Computed values

Q: What does r2SCAN+rVV10 give for CdF₂(110) [Fm3̄m]/Si(110) [Fd3̄m], lattice match 2?
A: The W_sep is 2.09 J/m², the minimum distance across the interface d_min is 1.68 Å and the potential step due to the interface dipole is -1.04 eV.

Q: What does r2SCAN+rVV10 give for Si₂N₂O(110) [Cmc2₁]/TiS₂(0001) [P3̄m1]?
A: The W_sep is 0.452 J/m², the minimum distance across the interface d_min is 1.72 Å and the potential step due to the interface dipole is 0.0761 eV.

Task: estimate the r2SCAN+rVV10 result for Co₂FeAl(110) [Fm3̄m]/LaRh₂(110) [Fd3̄m].
Answer: W_sep 3.59 J/m², minimum distance across the interface d_min 2.42 Å and work function difference (Co₂FeAl minus LaRh₂) 1.02 eV

Q: What does r2SCAN+rVV10 give for Mo₃Si(111) [Pm3̄n]/TaS₂(0001) [P6₃/mmc], lattice match 2?
A: The W_sep is 2.44 J/m², the minimum distance across the interface d_min is 2.33 Å and the work function difference (Mo₃Si minus TaS₂) is -2.09 eV.

Task: estimate the r2SCAN+rVV10 result for Ni₃Sn₄(100) [C2/m]/AgAlS₂(110) [I4̄2d] (remark: this method failed a lab check: work of separation).
Answer: W_sep 1.68 J/m²

Task: estimate the r2SCAN+rVV10 result for InGaSb₂(100) [P4̄m2] [zincblende (110)]/AlTaO₄(010) [Pbcn].
Answer: W_sep 0.432 J/m², minimum distance across the interface d_min 2.39 Å and potential step due to the interface dipole -0.128 eV

Task: estimate the r2SCAN+rVV10 result for R-3c InF3(10-14) on Fd-3m Ca2Nb2O7(110).
Answer: W_sep 1.27 J/m², minimum distance across the interface d_min 2.04 Å and potential step due to the interface dipole 1.60 eV

Task: estimate the r2SCAN+rVV10 result for Ru(0001) [P6₃/mmc]/TbHg(111) [Pm3̄m].
Answer: W_sep 3.15 J/m², minimum distance across the interface d_min 2.78 Å and work function difference (Ru minus TbHg) 1.36 eV

Task: estimate the r2SCAN+rVV10 result for Fm-3m NbN(100) on Pnma TiSi(210).
Answer: W_sep 1.86 J/m², minimum distance across the interface d_min 1.91 Å and work function difference (NbN minus TiSi) -1.28 eV

Task: estimate the r2SCAN+rVV10 result for Al(111) [Fm3̄m]/Sb₂Te₃(0001) [R3̄m] (remark: this method failed a lab check: work of separation).
Answer: W_sep 0.526 J/m²

Q: What does r2SCAN+rVV10 give for PrH₂(111) [Fm3̄m]/FePt(001) [P4/mmm]?
A: The W_sep is 2.12 J/m², the minimum distance across the interface d_min is 1.77 Å and the work function difference (PrH₂ minus FePt) is -1.66 eV.

Q: What does r2SCAN+rVV10 give for the Ir(001)/CaZrO₃(001) interface (remark: this method failed a lab check: a work of adhesion's change between two substrates)?
A: The W_sep is 2.10 J/m², the interfacial work of adhesion (bounded above by 2γ of the metal) is 2.10 J/m² and the θc is 114 degrees.